Crystal & Symmetry & Case & Functional & Remark & Result & experiment \\
\hline
W-site Cr paired with a neighbouring S vacancy in free-standing ML 2H-WS$_{2}$ & - & - & r2SCAN+rVV10 & such values missed their lab check & (-/2-) charge transition level above the VBM 2.70 eV; (-/2-) charge transition level below the CBM -0.72 eV; charge-state transition energy E(-1/-2) on the absolute vacuum scale -3.26 eV & - \\
ZB indium phosphide & - & point defect Fe$_{In}$ & HSE06 hybrid DFT & less sure for a partly filled d or f shell; this method missed its lab check & (0/-) charge transition level above the VBM 0.58 eV; (0/-) charge transition level below the CBM 0.84 eV & InP (F-43m): defect level above the valence band 0.73 eV (for Fe, acceptor), defect level below the conduction band 0.63 eV (for Fe, deep acceptor, Fe3+ on In site) \\
Mo atom at an interstitial site inside a suspended 2H-MoTe$_{2}$ monolayer & - & - & dielectric-dependent range-separated hybrid r2SCAN & such values missed their lab check & (+/0) charge transition level above the VBM 0.64 eV; (+/0) charge transition level below the CBM 1.26 eV; charge-state transition energy E(+1/0) on the absolute vacuum scale -4.75 eV; (0/-) charge transition level above the VBM 1.49 eV; (0/-) charge transition level below the CBM 0.42 eV; charge-state transition energy E(0/-1) on the absolute vacuum scale -3.91 eV & - \\
zinc-blende Si$_{0.5}$Ge$_{0.5}$ & - & point defect F$_{i}$, an ordered alloy, in its lowest form at each charge & r2SCAN meta-GGA & the same atoms are lower as another defect; not checked against measurements & (+/-) charge transition level above the VBM 0.15 eV; pressure coefficient of the energy separation from the VBM up to the (+1/-1) level -30 meV/GPa; pressure coefficient of E$_{C}$ − ε(+1/-1) 13 meV/GPa & - \\
baddeleyite (zirconia) & - & point defect Rh$_{Zr}$, net spin 2 μB at charge +1 and 1 μB at charge 0 & HSE06 hybrid DFT & - & (+/0) charge transition level above the VBM 1.03 eV; (+/0) charge transition level below the CBM 4.26 eV & - \\
cubic zinc telluride & F$\bar{4}$3m, #216 & point defect Ru$_{Zn}$ & DD-RSH-CAM & spin-orbit coupling matters here, and is left out; less sure for a partly filled d or f shell; a charge may not be stable & (2+/+) charge transition level above the VBM 0.04 eV; (2+/+) charge transition level below the CBM 2.77 eV & - \\
Ga vacancy (V_Ga) in an unsupported GaS monolayer & - & - & dielectric-dependent range-separated hybrid r2SCAN & one charge is never the lowest in HSE06 (negative U); such values missed their lab check & (+/0) charge transition level above the VBM 1.41 eV; (+/0) charge transition level below the CBM 2.88 eV; charge-state transition energy E(+1/0) on the absolute vacuum scale -5.93 eV; (0/-) charge transition level above the VBM 1.45 eV; (0/-) charge transition level below the CBM 2.84 eV; charge-state transition energy E(0/-1) on the absolute vacuum scale -5.89 eV & - \\
wurtzite cadmium sulfide & P6$_{3}$mc, #186 & point defect Ti$_{i}$ & HSE06 hybrid DFT & a lower state may be missing; less sure for a partly filled d or f shell; this method missed its lab check & (3+/2+) charge transition level above the VBM 0.69 eV; (3+/2+) charge transition level below the CBM 1.54 eV & - \\
zinc-blende AlAs & F-43m & interstitial W & r2SCAN with HSE06 band edges & a lower state may be missing; spin-orbit coupling matters here, and is left out; less sure for a partly filled d or f shell; a charge may not be stable; an unsure finite-size correction & (3+/2+) charge transition level above the VBM 0.05 eV; (3+/2+) charge transition level below the CBM 2.04 eV & - \\
diamond cubic silicon & Fd$\bar{3}$m, #227 & (C$_{Si}$ + Va$_{Si}$) complex, net spin 0 μB at charge 0 and 1 μB at charge -1 & HISS & the spin is unsure; may be a broken-symmetry spin state; this method missed its lab check & (0/-) charge transition level above the VBM 0.85 eV; (0/-) charge transition level below the CBM 0.57 eV & - \\
ScAl7N8 & Cm & Fe on Al's site, an ordered alloy, on the 2a site with 4 N neighbours at a mean 1.91 Å & DD-RSH-CAM & less sure for a partly filled d or f shell; this method missed its lab check & (+/0) charge transition level above the VBM 0.66 eV; (+/0) charge transition level below the CBM 5.35 eV; (0/-) charge transition level above the VBM 3.97 eV; (0/-) charge transition level below the CBM 2.05 eV & - \\
hexagonal lanthanum oxide & P$\bar{3}$m1, #164 & point defect H$_{i}$, net spin 1 μB at charge 0 and 0 μB at charge -1, in a metastable form at charge 0 & DD-r2SCAN & one charge is never the lowest (negative U) & (0/-) charge transition level above the VBM 2.22 eV; (0/-) charge transition level below the CBM 3.81 eV & - \\